DFT results

compound; space group; system; method; remark; γ_surf [J/m^2]
(001) rutile SnO2 surface; -; slab thickness = 4.8 Å; MACE-MPA-0 (machine-learned potential); -; 2.0
(10-10) hexagonal LaScO3 surface; No. 194; slab thickness = 6.5 Å; PBEsol; -; 0.7
Nb2CN; Imm2; (100) surface, 7.5 Å film; PET-OMAD-S (machine-learned potential); -; 2.8
CuAlTe2; R-3m; (11-20) surface, 7.9 Å film; r2SCAN; doubtful: it includes the strain energy of another functional's geometry; 0.1
Ni3Sn4; C2/m; (110) surface, 7.7 Å film; r2SCAN; doubtful: it includes the strain energy of another functional's geometry; 1.2
scheelite-type PbWO4; I41/a; (001) surface, 9.0 Å film; PBE; -; 0.3
(100) orthorhombic SrIn2Al2 surface; No. 44; slab thickness = 9.4 Å; PBE; -; 0.6
Ru2Si; Pnma; (001) surface, 11.1 Å film; optB86b-vdW; doubtful: it includes the strain energy of another functional's geometry; 2.7